First-principles data

TaNi3 (Pmmn) (-3.6% uniaxial strain along [010]) was studied in DFT (PBEsol), where its mean density of states in a window of roughly ±0.2 eV centred on E_F equals 0.601 states/eV per atom.
K5NBr2 (P4/mmm) (at 1 GPa) was studied in PBE+D3 (remark: doubtful), where its mean density of states in a window of roughly ±0.2 eV centred on E_F equals 0.159 states/eV per atom.
SnMoSe4 (P3m1) was studied in vdW-DF-C09 (remark: doubtful), where its mean density of states in a window of roughly ±0.2 eV centred on E_F equals 0.297 states/eV per atom.
Within r2SCAN meta-GGA, Ag2PdH4 (I4/mmm) is found to have a mean density of states in a window of roughly ±0.2 eV centred on E_F of 0.031 states/eV per atom.